Calculated properties

crystal & space group & case & theory & remark & ⁶⁹Ga nuclear quadrupole coupling eQV_zz/h [MHz] & integrated spin magnetization in the atom's Voronoi volume [electrons] \\
\hline
monoclinic gallium(III) oxide & - & complex formed by substitutional S on the O site and substitutional S on the O site, charge +1, spin 1/2, on the O site with 3 Ga at a mean 1.91 Å and the O site with 3 Ga at a mean 1.91 Å, about Ci symmetry, nucleus: Ga with 5 O at 1.93 to 2.09 Å and 1 S at 2.36 Å, 2.36 Å from the atom with the most spin, mean of 2 alike & r2SCAN on HSE06 geometries & this charge is never the stable one & 6.93 & 0.050 \\
wurtzite GaN & P63mc & Li on Ga's site next to Si on Ga's site, charge 0, spin 1/2, about Cs symmetry, nucleus: Ga with 4 N at 1.93 to 1.95 Å, 1.94 Å from the atom with the most spin & DD-PBE0 on HSE06 geometries & - & 13.7 & -0.004 \\